Compound	Symmetry	Functional	Result
tetragonal Ba3 Nb2 O7	I4/mmm	r2SCAN	rigidity modulus 70 GPa; elastic modulus (E) 180 GPa
B2CS	I-42d	r²SCAN+rVV10	crystal density 3.10 g/cm^3; energy relative to competing phases 53 meV/atom; cohesive energy per atom 6.08 eV per atom